{"formula": "α-quartz SiO2(0001) with 9.7 F per nm², after replacing 2.1 O per nm² by 2 F each", "case": "reaction O(surface) + 2 HF(g) → 2 F(surface) + H2O(g), 1.44 nm² cell", "xc": "HSE06//r2SCAN+rVV10", "remark": "not checked against measurements", "mean energy of reaction for building up this coverage from zero [eV]": -0.67, "mean reaction energy between 1.4 nm⁻² and this coverage [eV]": -0.71}
{"formula": "zinc-blende InP", "sg": "F-43m", "case": "C on P's site next to Se on P's site, charge 0, Cs symmetry, atom: the defect's C, with 4 In as neighbours", "xc": "r²SCAN", "on-site IFC along the stiffest principal axis (rest of the lattice fixed) [eV/Å²]": 12.7, "second-largest eigenvalue of the single-atom Hessian (all other atoms frozen) [eV/Å²]": 11.9, "on-site IFC (softest axis, other atoms fixed) [eV/Å²]": 11.0}